Crystal	Space group	Case	Functional	Remark	Substitution energy [eV]
IrCo3Si4	R3	Fe substituting for Ir, 1 in 4	r2SCAN+rVV10	-	0.59
C14 ZrOs₂	-	Sc_Zr, 1 in 12	r2SCAN+SOC	doubtful: it includes the strain energy of another functional's geometry	-0.02
Si₆CGe₅	Cm	Sn_Si (site 3 of 6), 1 in 18	GGA-PBE	doubtful: it includes the strain energy of another functional's geometry	0.60
Hf₄C₃N	Cmmm	S_N, 1 in 4	GGA-PBE	doubtful: it includes the strain energy of another functional's geometry	2.18
In₄P₃As	P1	Sn_In (site 1 of 4), 1 in 16	SevenNet-l3i5 (machine-learned potential)	-	0.48
Ta₃NbO₁₀	Amm2	N_O (site 3 of 6), 1 in 20	r2SCAN meta-GGA	doubtful: it includes the strain energy of another functional's geometry	5.13
HfSeS	P-3m1	Sn substituting for Hf (next to 6 Se), 1 in 12	PBE+D3(BJ)	-	3.54
Si₂CGe	R3m	P_C, 1 in 7	TPSS	doubtful: it includes the strain energy of another functional's geometry	-0.71
TiMoAl₆	C2/m	Sn_Al (next to 8 Al, 3 Mo and 1 Ti), 1 in 18	MS2	doubtful: it includes the strain energy of another functional's geometry	0.93
In₃GaP₃As	Cm	Zn_In (site 2 of 3), 1 in 12	PET-OMAD-S+D3(BJ) (machine-learned potential)	-	0.35
KY₂CuS₄	Cmcm	As_S (next to 4 Y), 1 in 16	GGA-PBEsol	-	2.82
AgCrSSe	R3m	P_Se, 1 in 7	GGA-PBE	-	0.71